orthorhombic Hf6In3Nb2V (Cmmm)
functional: AM05
net spin moment: 0.08 Bohr magnetons per atom

cubic Cr2FeMo (Fm-3m), on the lattice of V2MoFe
functional: PBEsol+SOC
net spin moment: 0.52 Bohr magnetons per atom

Co5Al3 (Im-3m)
functional: r²SCAN
net spin moment: 0.75 Bohr magnetons per atom

Cr4Te3Se5 (R3)
functional: LDA+SOC
net spin moment: 0.79 Bohr magnetons per atom

MnPt (P4/mmm)
functional: r²SCAN
net spin moment: 0.00 Bohr magnetons per atom

NbCo2Cu (Fm-3m), on the lattice of NbCo2Al
functional: PBEsol
net spin moment: 0.00 Bohr magnetons per atom

tetragonal FeHgNNi2 (P4/mmm)
functional: OFR2
net spin moment: 0.51 Bohr magnetons per atom

CuAu-I-type MnPd, +3% uniaxial strain along [001], other dimensions held
functional: LDA
net spin moment: 0.00 Bohr magnetons per atom

monoclinic Fe3Li2NaO6 (C2/m)
functional: r²SCAN
net spin moment: 1.25 Bohr magnetons per atom

cubic CrF6Y (Fm-3m), on the lattice of YTiF6
functional: HSE06
net spin moment: 0.38 Bohr magnetons per atom

rhombohedral CrS2Sn (R-3m)
functional: LDA
remark: not the ground state
net spin moment: 0.70 Bohr magnetons per atom

cubic ordered V3Al0.5Ga0.5 (Pm-3), on the lattice of V6AlSn
functional: PBEsol
net spin moment: 0.18 Bohr magnetons per atom